Computed values

PET-OMAD-S (machine-learned potential) run on FeB (P-6m2) (remark: without LO-TO splitting) finished: highest zone-center phonon = 652 cm⁻¹
DFT (LDA) run on cubic RhTi3 (Pm-3m) (remark: without LO-TO splitting) finished: highest zone-center phonon = 296 cm⁻¹
DFT-HSE06 run on hexagonal BiCuSn (P63mc), at 4 GPa (remark: doubtful: it relaxed to a cell whose proportions differ from the given one's by over 8%; without LO-TO splitting) finished: highest zone-center phonon = 164 cm⁻¹
BEEF-vdW run on cubic Cl3Mg3P (Pm-3m) (remark: without LO-TO splitting) finished: highest zone-center phonon = 313 cm⁻¹
SevenNet-l3i5+D3(BJ) (machine-learned potential) run on orthorhombic BiF6NO2 (Cmmm) (remark: without LO-TO splitting) finished: highest zone-center phonon = 2480 cm⁻¹
HSE06+D3 run on solid hydrogen peroxide (HO) (P41212) (remark: without LO-TO splitting) finished: highest zone-center phonon = 3424 cm⁻¹
PET-OMat-S (machine-learned potential) run on tetragonal Mo2V (I4/mmm) (remark: without LO-TO splitting) finished: highest zone-center phonon = 290 cm⁻¹
DFT (LDA) run on monoclinic ordered In0.5Ga0.5SeI (Cm), +1.5% biaxial strain in the (010) plane (remark: without LO-TO splitting) finished: highest zone-center phonon = 260 cm⁻¹
DFT-PBEsol run on Ba5SSe4 (Immm), +0.8% uniaxial strain along [010] (remark: without LO-TO splitting) finished: highest zone-center phonon = 192 cm⁻¹
r2SCAN+D3(BJ)-ATM run on tetragonal CsFH2Sr (P4/mmm), at 1.5 GPa (remark: without LO-TO splitting) finished: highest zone-center phonon = 1176 cm⁻¹
PET-OMat-S (machine-learned potential) run on rhombohedral NZnZr2 (R3m) (remark: without LO-TO splitting) finished: highest zone-center phonon = 513 cm⁻¹
DFT-HSE06 run on Cu2Al2SSe3 (C2) (remark: without LO-TO splitting) finished: highest zone-center phonon = 414 cm⁻¹
DFT-PBEsol run on orthorhombic FrPdS2 (Cmcm) (remark: without LO-TO splitting) finished: highest zone-center phonon = 369 cm⁻¹
optPBE-vdW run on rhombohedral Sb4Se3 (R-3m), +2% uniaxial strain along [1-100], other dimensions held (remark: without LO-TO splitting) finished: highest zone-center phonon = 183 cm⁻¹
DFT-HSE06 run on CsNbOBrCl3 (P1), on the lattice of CsVOBrCl3 (remark: without LO-TO splitting) finished: highest zone-center phonon = 1007 cm⁻¹
DFT-r2SCAN run on tetragonal Ba2BiCs2Sb (P-4m2) (remark: without LO-TO splitting) finished: highest zone-center phonon = 102 cm⁻¹
DFT-PBEsol run on tetragonal Mo2VW3 (P4/mmm), on the lattice of VNb2W3 (remark: without LO-TO splitting) finished: highest zone-center phonon = 299 cm⁻¹
CHGNet 0.3.0 (machine-learned potential) run on CrB-type tantalum monoboride, -0.75% uniaxial strain along [001] (remark: without LO-TO splitting) finished: highest zone-center phonon = 398 cm⁻¹
DFT-PBEsol run on KCa2InI6 (R3) (remark: without LO-TO splitting) finished: highest zone-center phonon = 178 cm⁻¹
DFT-HSE06 run on cubic Ir4ScY (F-43m) (remark: without LO-TO splitting) finished: highest zone-center phonon = 235 cm⁻¹
DFT-r2SCAN run on Ga2AlSb3 (Pmm2) (remark: without LO-TO splitting) finished: highest zone-center phonon = 326 cm⁻¹
MACE-MPA-0 (machine-learned potential) run on hexagonal CuHfIn (P63/mmc) (remark: without LO-TO splitting) finished: highest zone-center phonon = 200 cm⁻¹
DFT-PBEsol run on tetragonal ordered Sc4ZrZn0.5Hg0.5 (I4/mmm), -1% uniaxial strain along [110] (remark: without LO-TO splitting) finished: highest zone-center phonon = 230 cm⁻¹
PET-MAD-S 1.6 (machine-learned potential) run on monoclinic ordered Zn0.5Cd0.5SnPAs (C2), +3% uniaxial strain along [001] (remark: without LO-TO splitting) finished: highest zone-center phonon = 320 cm⁻¹